Q: What does hybrid DFT (HSE06) give for RbKFe2S4 (C2)?
A: The calculated least direct gap is 2.62 eV.

Q: What does hybrid DFT (HSE06) give for CsK3U2Te6 (C2/m)?
A: The calculated least direct gap is 1.90 eV.

Q: What does hybrid DFT (HSE06) give for Fr4CdAs2 (R-3m)?
A: The calculated least direct gap is 1.12 eV, the calculated band gap with spin-orbit coupling is 0.75 eV and the calculated least direct gap with spin-orbit coupling is 0.98 eV.

Task: estimate the hybrid DFT (HSE06) result for Na<sub>2</sub>PO<sub>2</sub>N (#36).
Answer: calculated least direct gap 5.39 eV and calculated band gap with spin-orbit coupling 5.30 eV

Task: estimate the r²SCAN+rVV10 result for ErOBr (#129) (remark: 4f levels left out).
Answer: calculated least direct gap 4.85 eV

Task: estimate the hybrid DFT (HSE06) result for SrMo2O5(SeO3)2 (P-1).
Answer: calculated least direct gap 3.76 eV and calculated band gap with spin-orbit coupling 3.68 eV

Q: What does hybrid DFT (HSE06) give for TlWOCl<sub>4</sub> (#12)?
A: The calculated least direct gap is 0.75 eV.

Task: estimate the hybrid DFT (HSE06) result for In3AlF6 (Immm).
Answer: calculated least direct gap 3.95 eV and calculated band gap with spin-orbit coupling 3.51 eV

Task: estimate the hybrid DFT (HSE06) result for Cs2PaNp3O12 (P-1).
Answer: calculated least direct gap 3.14 eV

Q: What does hybrid DFT (HSE06) give for Sn6TaOF15 (Cc)?
A: The calculated least direct gap is 4.79 eV, the calculated band gap with spin-orbit coupling is 4.70 eV and the calculated least direct gap with spin-orbit coupling is 4.71 eV.

Q: What does DFT (r2SCAN) give for Na3ZrV2Se6 (C2/m)?
A: The calculated least direct gap is 0.39 eV.

Task: estimate the DFT (r2SCAN) result for AgScSnSe<sub>3</sub> (#63).
Answer: calculated least direct gap 1.50 eV and calculated band gap with spin-orbit coupling 0.93 eV

Q: What does hybrid DFT (HSE06) give for LiPTeO5 (P-1)?
A: The calculated least direct gap is 5.22 eV, the calculated band gap with spin-orbit coupling is 5.10 eV and the calculated least direct gap with spin-orbit coupling is 5.16 eV.

Q: What does hybrid DFT (HSE06) give for C5H5CdCl3N4 (P21/c)?
A: The calculated least direct gap is 4.31 eV and the calculated band gap with spin-orbit coupling is 4.31 eV.

Task: estimate the hybrid DFT (HSE06) result for Fr<sub>3</sub>Ge<sub>2</sub>Cl<sub>7</sub> (#139).
Answer: calculated least direct gap 1.88 eV, calculated band gap with spin-orbit coupling 1.81 eV and calculated least direct gap with spin-orbit coupling 1.81 eV

Q: What does r²SCAN+rVV10 give for C<sub>7</sub>H<sub>10</sub>Cl<sub>3</sub>NO<sub>4</sub> (#144)?
A: The calculated least direct gap is 4.40 eV.

Task: estimate the hybrid DFT (HSE06) result for NaCaFe<sub>2</sub>Si<sub>4</sub>O<sub>12</sub> (#1).
Answer: calculated least direct gap 1.41 eV

Task: estimate the DFT (r2SCAN) result for CdAlRhO<sub>4</sub> (#91).
Answer: calculated least direct gap 2.00 eV

Task: estimate the r²SCAN+U result for Cu2Mg3(AsO4)3 (C2/c).
Answer: calculated least direct gap 1.28 eV

Task: estimate the hybrid DFT (HSE06) result for Li2CaHfF8 (I-4).
Answer: calculated least direct gap 9.52 eV, calculated band gap with spin-orbit coupling 9.46 eV and calculated least direct gap with spin-orbit coupling 9.51 eV

Task: estimate the hybrid DFT (HSE06) result for Na<sub>2</sub>ZrSe<sub>2</sub>S (#12).
Answer: calculated least direct gap 2.18 eV and calculated band gap with spin-orbit coupling 2.10 eV

Q: What does hybrid DFT (HSE06) give for C9H16N3O2P (P21)?
A: The calculated least direct gap is 5.30 eV and the calculated band gap with spin-orbit coupling is 5.19 eV.

Q: What does r²SCAN+rVV10 give for CsCrP<sub>2</sub>O<sub>2</sub>Se<sub>5</sub> (#1)?
A: The calculated least direct gap is 1.26 eV.

Q: What does hybrid DFT (HSE06) give for Y(HSO<sub>4</sub>)<sub>3</sub>·H<sub>2</sub>O (#2)?
A: The calculated least direct gap is 7.75 eV and the calculated band gap with spin-orbit coupling is 7.75 eV.

Task: estimate the hybrid DFT (HSE06) result for K<sub>2</sub>CdHfS<sub>4</sub> (#10).
Answer: calculated least direct gap 2.05 eV, calculated band gap with spin-orbit coupling 1.92 eV and calculated least direct gap with spin-orbit coupling 2.05 eV

Task: estimate the hybrid DFT (HSE06) result for monoclinic Cs3La2US6 (C2/m).
Answer: calculated least direct gap 0.93 eV

Task: estimate the hybrid DFT (HSE06) result for C<sub>16</sub>H<sub>2</sub>Br<sub>2</sub>F<sub>10</sub>N<sub>4</sub> (#2).
Answer: calculated least direct gap 2.78 eV and calculated band gap with spin-orbit coupling 2.74 eV

Q: What does hybrid DFT (HSE06) give for NaLi2TcO4 (I-42m)?
A: The calculated least direct gap is 3.12 eV.

Task: estimate the hybrid DFT (HSE06) result for Ag<sub>2</sub>MnGeS<sub>4</sub> (#33).
Answer: calculated least direct gap 2.33 eV

Task: estimate the hybrid DFT (HSE06) result for Na6H5Cl (C2/m).
Answer: calculated least direct gap 5.22 eV and calculated band gap with spin-orbit coupling 5.14 eV

Task: estimate the hybrid DFT (HSE06) result for SrCoOSe (#186).
Answer: calculated least direct gap 3.22 eV

Q: What does r²SCAN+U give for Li<sub>3</sub>Co<sub>9</sub>O<sub>16</sub> (#1)?
A: The calculated least direct gap is 0.93 eV.